Relaxed structures from a DFT study of interstitial O near the interface of monoclinic HfO2(001) on amorphous SiO2

They can include metastable forms and reference structures, such as a clean host or a free molecule. Learned potentials proposed many of the starting structures, and made any amorphous part.

A periodic cell (Hf100O357Si78, charge +2), relaxed in HSE06:
535
Lattice="11.5873 11.5557 0 -11.3424 11.5557 0 0 0 26.6217" pbc="T T T"
O -0.925 1.825 0.11
O 0.542 4.097 0.086
O 2.866 8.649 0.119
O -3.504 8.836 0.105
O 7.919 8.786 0.074
O 3.443 11.339 0.074
O -7.932 11.367 0.147
O -0.834 13.402 0.111
O 0.666 15.653 0.061
O 3.03 20.224 0.091
O -5.144 16.195 0.247
O 1.329 18.323 0.231
O 1.202 6.765 0.253
O 6.281 15.703 0.317
O -1.691 16.91 0.433
O -1.837 5.294 0.522
O 0.578 9.332 0.504
O 2.923 13.866 0.508
O 0.739 20.881 0.517
O -3.882 11.861 0.626
O -8.538 13.861 0.57
O -5.986 7.028 0.727
Hf -5.748 11.387 0.713
Hf 5.685 11.412 0.661
O 7.583 11.762 0.661
Hf 3.697 18.343 0.929
O 5.428 6.71 0.991
Hf -1.471 9.017 0.977
Hf -1.296 20.586 0.963
Hf 3.209 6.744 1.106
Hf 0.921 13.801 1.219
Hf 0.784 2.224 1.257
Hf -3.714 4.48 1.261
Hf -3.383 16.108 1.302
Hf -2.187 12.335 1.397
Hf 9.254 12.339 1.413
Hf 4.844 14.748 1.386
Hf 2.409 10.132 1.547
Hf -6.718 14.713 1.54
Hf 0.043 5.559 1.608
Hf -9.038 10.091 1.579
Hf 0.289 17.158 1.583
Hf -4.631 7.985 1.677
Hf 6.904 8.032 1.725
O 3.553 4.856 1.794
O 5.819 9.657 1.833
O -10.123 11.871 1.797
O 1.321 11.881 1.773
O 8.442 14.231 1.805
O -3.017 14.273 1.768
O 3.747 16.474 1.764
O -5.589 9.742 1.896
O -0.841 7.353 2.018
O -0.726 18.908 2.004
O -1.332 10.69 2.401
O 10.129 10.672 2.405
O -5.914 12.973 2.42
O 5.593 13.001 2.357
O -3.713 6.171 2.464
O 1.03 15.336 2.547
O -3.568 17.705 2.491
O 0.882 3.783 2.575
O -8.174 8.338 2.572
O 3.287 8.335 2.568
O -0.639 1.728 2.748
O -2.847 8.675 2.724
O 8.593 8.655 2.715
O -0.523 13.301 2.727
O -5.059 15.547 2.74
O 1.705 6.282 2.766
O -7.611 10.929 2.827
O 3.882 10.949 2.767
O 6.434 15.57 2.831
O 1.779 17.814 2.845
O -1.085 16.632 3.14
O -1.155 5.113 3.242
O 3.667 14.408 3.218
O 1.264 9.746 3.267
O -3.197 12.127 3.271
O 8.285 12.116 3.292
O -7.841 14.378 3.26
O 1.37 21.278 3.269
O -5.574 7.573 3.48
O 5.891 7.569 3.461
Hf -1.989 6.982 3.731
Hf -11.12 11.542 3.673
Hf 0.337 11.565 3.661
Hf -4.21 13.836 3.695
Hf 7.265 13.841 3.693
Hf 2.752 16.172 3.707
Hf -1.823 18.511 3.736
Hf 2.573 4.61 3.751
Hf -6.617 9.33 3.771
Hf 4.834 9.339 3.753
Hf 4.097 12.61 4.03
Hf -2.8 10.311 4.107
Hf 8.671 10.31 4.12
Hf -7.374 12.556 4.094
Hf 1.907 19.479 4.148
Hf -0.624 3.331 4.191
Hf -5.148 5.682 4.189
Hf 1.749 7.952 4.157
Hf -0.482 14.903 4.153
Hf -5.043 17.223 4.188
O 6.652 10.028 4.429
O -9.409 12.32 4.439
O 2.064 12.341 4.401
O -2.616 3.033 4.513
O 4.307 5.37 4.464
O -4.807 10.03 4.467
O -2.498 14.599 4.483
O 4.449 16.939 4.487
O -0.239 7.551 4.57
O -0.104 19.082 4.575
O -0.916 10.561 5.043
O 5.986 12.866 5.029
O 1.299 3.624 5.125
O -3.247 5.932 5.123
O 10.55 10.551 5.054
O -5.47 12.879 5.054
O 1.427 15.196 5.096
O -3.133 17.488 5.109
O 3.638 8.249 5.151
O -7.813 8.254 5.169
O -0.313 1.465 5.346
O 4.38 10.716 5.338
O -0.187 13.032 5.324
O 2.055 6.066 5.391
O -2.509 8.389 5.372
O -7.073 10.723 5.369
O -4.747 15.342 5.352
O 6.728 15.332 5.388
O 2.202 17.632 5.42
O -2.378 19.936 5.359
O 1.36 8.97 5.919
O -3.18 11.304 5.92
O 8.278 11.288 5.923
O -7.75 13.59 5.92
O 3.721 13.602 5.889
O -0.851 15.965 5.919
O 1.488 20.525 5.917
O -0.974 4.376 5.966
O -5.507 6.594 6.05
O 5.945 6.588 6.025
Hf 1.587 1.726 6.316
Hf -5.171 10.952 6.322
Hf 6.276 10.96 6.298
Hf 1.722 13.294 6.287
Hf -2.86 15.612 6.341
Hf -2.993 4.051 6.366
Hf 3.919 6.354 6.382
Hf -0.621 8.618 6.359
Hf 4.056 17.906 6.394
Hf -0.485 20.172 6.356
Hf -1.433 11.978 6.72
Hf 10.024 11.97 6.734
Hf -6.023 14.306 6.735
Hf 5.441 14.304 6.727
Hf 0.76 5.06 6.818
Hf -3.767 7.343 6.809
Hf -8.358 9.648 6.77
Hf 3.109 9.658 6.756
Hf 0.898 16.62 6.794
Hf -3.644 18.902 6.793
O 2.139 11.444 7.033
O 4.362 4.532 7.132
O -4.744 9.12 7.11
O 6.708 9.117 7.083
O -9.324 11.437 7.055
O -2.37 13.797 7.121
O 9.09 13.785 7.135
O 4.496 16.085 7.146
O -0.149 6.855 7.24
O -0.018 18.413 7.24
O -0.587 10.274 7.641
O 1.645 3.345 7.724
O -5.137 12.599 7.665
O 6.327 12.594 7.653
O 1.772 14.904 7.703
O -0.465 21.823 7.651
O -2.895 5.648 7.775
O -7.464 7.95 7.775
O 3.999 7.95 7.756
O -2.775 17.203 7.755
O -6.677 10.508 7.943
O 4.783 10.511 7.923
O 0.227 12.839 7.938
O 0.102 1.278 7.955
O 2.445 5.91 8.029
O -2.11 8.189 8.031
O -4.328 15.175 7.973
O 7.142 15.17 7.997
O 2.572 17.46 8.041
O -1.993 19.74 8.02
O 2.01 9.299 8.503
O -2.517 11.636 8.51
O 8.948 11.631 8.52
O -7.059 13.988 8.54
O 4.399 13.98 8.53
O 2.127 20.846 8.511
O -0.31 4.704 8.624
O -0.195 16.254 8.597
O -4.797 7.03 8.681
O 6.663 7.03 8.66
Hf 5.666 8.802 8.942
Hf -10.375 11.105 8.894
Hf 1.088 11.112 8.879
Hf -3.433 13.425 8.904
Hf 8.034 13.422 8.915
Hf 3.32 4.204 8.984
Hf -5.797 8.801 8.96
Hf 3.45 15.758 8.983
Hf -1.239 6.512 9.085
Hf -1.11 18.062 9.07
Hf -6.644 12.148 9.3
Hf 4.821 12.148 9.291
Hf 0.157 2.888 9.394
Hf -2.089 9.829 9.37
Hf 9.378 9.818 9.371
Hf 0.28 14.446 9.374
Hf -4.247 16.759 9.438
Hf -4.367 5.201 9.454
Hf 2.487 7.551 9.465
Hf 2.615 19.099 9.471
O -4.075 9.538 9.73
O 7.387 9.536 9.717
O -8.639 11.812 9.671
O 2.826 11.813 9.658
O -1.83 2.434 9.872
O 0.528 7.093 9.927
O -1.707 13.989 9.858
O -6.251 16.446 9.855
O 5.216 16.44 9.866
O 0.651 18.64 9.928
O -0.207 10.137 10.198
O -0.084 21.685 10.208
O 2.022 3.18 10.311
O -4.755 12.4 10.255
O 6.707 12.399 10.253
O 2.142 14.737 10.298
O -2.499 5.373 10.4
O -7.033 7.735 10.395
O 4.428 7.737 10.379
O -2.379 16.928 10.38
O -6.326 10.228 10.523
O 5.136 10.228 10.507
O 0.587 12.549 10.542
O -4.007 14.846 10.521
O 7.461 14.844 10.536
O 0.464 0.989 10.554
O 2.834 5.603 10.635
O 2.961 17.158 10.638
O -1.77 7.917 10.722
O -1.649 19.475 10.712
O 2.113 8.823 11.105
O 8.969 10.943 11.136
O -2.494 10.951 11.134
O -7.027 13.175 11.069
O 4.437 13.18 11.059
O 2.238 20.38 11.109
O -0.092 15.423 11.239
O -0.213 3.861 11.26
O -4.75 6.109 11.511
Hf -9.025 12.764 11.541
Hf 2.44 12.766 11.528
O -4.628 17.667 11.496
Hf -2.249 3.619 11.601
Hf 4.708 5.917 11.631
Hf -4.403 10.46 11.613
Hf 7.059 10.459 11.604
Hf -2.127 15.173 11.582
Hf 4.831 17.471 11.642
Hf 0.113 8.243 11.719
Hf 0.239 19.799 11.714
Hf -0.708 11.532 11.835
Hf 10.754 11.526 11.844
Hf -5.215 13.754 11.799
Hf 6.247 13.753 11.802
Hf -7.606 9.46 11.913
Hf 3.857 9.463 11.9
Hf 1.552 4.592 12.046
Hf 1.674 16.147 12.032
O -8.444 11.133 12.34
O 3.018 11.134 12.327
Hf -3.063 7.026 12.399
O -3.946 8.756 12.369
O 7.509 8.752 12.358
Hf -2.938 18.583 12.383
O -6.335 15.415 12.488
O 5.13 15.414 12.493
O 1.461 6.866 12.58
O 1.586 18.422 12.581
O -0.453 9.831 12.703
O -0.332 21.381 12.71
O -1.709 13.209 12.789
O 9.754 13.202 12.796
O 2.663 14.446 12.839
O 2.543 2.89 12.851
O -4.135 12.228 12.878
O 7.327 12.224 12.876
O -7.455 7.688 12.995
O 4.011 7.692 12.982
O -3.728 14.626 13.032
O 7.734 14.621 13.043
O -2.122 4.941 13.092
O -6.009 10.511 13.093
O 5.452 10.513 13.081
O 0.815 12.206 13.147
O -2.003 16.501 13.067
O -0.991 7.066 13.173
O -10.648 12.203 13.154
O -0.863 18.619 13.153
O 3.283 5.383 13.273
O 3.403 16.933 13.277
Si -7.344 14.665 13.549
Si 4.113 14.666 13.547
Si 2.72 6.879 13.592
O -6.557 13.16 13.595
O 4.9 13.158 13.587
Si -3.094 13.263 13.647
O 0.58 16.321 13.636
Si 2.84 18.429 13.598
O 0.462 4.774 13.656
Si 8.368 13.255 13.65
Si -0.886 5.58 13.945
Si -0.765 17.133 13.919
Si -6.306 11.614 14.244
Si 5.154 11.614 14.234
O 1.607 9.829 14.262
O 1.731 21.382 14.269
O -3.427 6.922 14.361
O -3.272 18.479 14.351
Si -10.635 11.283 14.476
Si 0.826 11.284 14.469
O 2.321 7.418 15.062
O -0.68 11.012 15.053
O 10.787 11.014 15.057
O -7.543 11.07 15.08
O 3.915 11.066 15.065
O -7.447 15.069 15.061
O 4.004 15.056 15.063
O 2.436 18.966 15.068
O -3.143 13.246 15.267
O 8.321 13.235 15.27
O -5.201 11.817 15.388
O 6.255 11.82 15.381
O -1.06 5.394 15.542
Si 1.626 8.809 15.534
O -2.484 9.077 15.539
O 8.976 9.091 15.543
O -0.938 16.939 15.512
Si 1.746 20.359 15.54
O -9.831 11.966 15.725
O 1.63 11.971 15.715
Si -3.266 7.659 15.769
Si -3.116 19.209 15.764
O 0.082 8.643 15.948
Si -1.108 9.757 16.001
O 0.201 20.199 15.954
Si -0.986 21.317 16.006
Si -4.449 12.954 16.239
Si 7.009 12.953 16.235
Si -8.563 11.135 16.314
Si 2.899 11.141 16.301
O -4.716 7.921 16.404
O 6.767 7.864 16.394
O -5.339 14.308 16.438
O 6.126 14.311 16.427
Si -6.733 15.148 16.495
Si 4.731 15.151 16.489
O -9.004 9.605 16.682
O 2.458 9.613 16.677
O 4.768 5.171 16.773
O 4.889 16.733 16.755
O -2.505 6.85 16.977
O -2.323 18.424 16.968
Si -1.253 5.841 17.082
Si -1.09 17.389 17.051
O -1.243 10.3 17.497
O 10.23 10.303 17.503
O -7.804 14.535 17.523
O 3.671 14.545 17.532
O 0.07 6.605 17.606
O 4.551 7.732 17.597
O -7.931 11.89 17.578
O 3.541 11.899 17.558
O 0.266 18.11 17.558
O -6.896 7.72 17.663
O -4.132 12.343 17.698
O 7.319 12.343 17.696
Si -5.392 8.339 17.792
Si 6.061 8.329 17.751
O 6.314 9.912 17.849
Si 4.149 6.183 17.882
O -5.172 9.924 17.922
Si 4.319 17.714 17.918
O 2.562 6.039 18.021
O 2.741 17.559 18.114
O -1.463 4.656 18.208
O -1.312 16.192 18.16
Si -8.263 13.261 18.383
Si 3.211 13.262 18.376
O 1.505 1.722 18.701
Si -4.426 11.106 18.733
Si 7.029 11.084 18.703
O 1.637 13.278 18.698
Si 1.172 6.376 18.753
Si 1.315 17.914 18.761
Si -1.396 10.58 19.063
Si 10.06 10.583 19.067
O -4.804 7.688 19.17
O 6.608 7.699 19.153
O 5.1 17.212 19.239
O 4.855 5.718 19.256
O -2.987 10.702 19.376
O 8.464 10.692 19.362
O -0.579 11.918 19.421
O 10.866 11.927 19.428
Si -0.634 15.908 19.633
O 1.431 19.257 19.632
Si -0.752 4.368 19.669
O 0.665 5.156 19.683
O 1.331 7.697 19.65
O -7.366 13.302 19.708
O 4.106 13.285 19.701
O 0.77 16.714 19.694
Si 0.382 1.466 19.841
Si 0.516 13.017 19.838
O -0.71 9.382 19.917
O 5.949 11.378 19.864
O -5.477 11.45 19.907
O -0.6 20.945 19.931
O -0.456 2.826 19.996
Si -5.32 6.426 20.033
Si 6.074 6.443 20.011
O -0.328 14.373 19.986
O -4.054 16.969 20.218
O -4.084 5.445 20.311
Si 0.729 8.911 20.496
O -9.644 10.11 20.454
O 1.83 10.109 20.462
Si 0.843 20.466 20.493
Si 4.951 12.336 20.684
Si -6.525 12.369 20.71
O -1.597 16.413 20.83
O -1.658 4.876 20.915
O -10.165 12.546 21.194
O 1.31 12.545 21.194
Si -3.061 16.596 21.432
Si -3.126 5.014 21.534
O -6 6.816 21.464
O 5.452 6.844 21.463
O 5.975 13.26 21.514
Si -9.268 11.232 21.571
Si 2.207 11.232 21.578
O -7.667 11.546 21.553
O 3.81 11.543 21.557
O -5.561 13.303 21.596
O 5.371 15.74 21.996
O -6.192 15.781 22.034
O 0.537 8.485 22.056
O 7.895 15.149 22.137
O -3.639 15.219 22.117
O 0.675 20.031 22.053
Si 6.4 14.545 22.363
Si -5.124 14.614 22.396
Si 5.17 17.25 22.549
O -3.054 17.855 22.482
Si 5.037 5.75 22.575
O -3.162 6.195 22.673
O -9.744 10.613 23.017
O 1.725 10.609 23.023
O 3.68 17.355 23.105
O 3.592 5.966 23.214
Si 0.755 9.339 23.403
Si 0.882 20.892 23.399
O -5.458 5.857 23.842
O -5.251 17.42 23.797
Si -3.873 18.231 23.832
O 6.227 14.011 23.897
Si -4.062 6.618 23.964
O -0.665 9.817 23.99
O -5.229 14.135 23.956
O -0.553 21.366 23.956
O -4.334 8.181 24.246
O 7.145 8.214 24.185
O -1.203 12.264 24.34
O 10.313 12.261 24.341
O -0.12 2.978 24.432
O 1.753 4.771 24.44
O -0.157 14.578 24.435
O 1.92 16.085 24.377
O -3.171 10.419 24.501
O 8.301 10.449 24.508
Si 3.261 5.273 24.641
O 1.349 8.403 24.591
O 3.678 13.01 24.582
Si 3.392 16.694 24.559
O 1.481 19.98 24.596
O -7.677 13.035 24.708
O -0.454 17.142 24.741
O -0.744 5.474 24.772
Si -1.647 10.776 24.81
Si 9.835 10.777 24.798
Si 4.979 13.978 24.895
Si -6.456 14.104 24.98
O -7.162 15.537 24.976
O 4.355 15.452 24.967
Si 0.373 4.369 25.09
Si 0.515 15.908 25.063
O -3.029 17.624 25.068
Si -0.308 1.608 25.215
Si -0.251 13.192 25.205
O -3.308 6.044 25.286
Si -4.174 9.415 25.29
Si 7.289 9.427 25.26
O -5.494 10.208 25.736
O 5.957 10.198 25.702
O -10.149 12.623 25.693
O 1.262 12.68 25.664
Si -1.563 17.831 25.672
O 3.555 17.762 25.702
Si -1.777 6.206 25.765
O 3.504 6.249 25.856
O -1.282 7.697 26.027
Si -8.532 12.669 26.027
Si 2.899 12.675 25.961
O -1.143 19.331 25.984
Si 1.369 8.253 26.183
Si 1.534 19.793 26.188
O -1.502 10.778 26.435
O 9.982 10.768 26.422
O 5.365 13.361 26.368
O -5.985 13.651 26.49
O -5.226 17.583 26.586
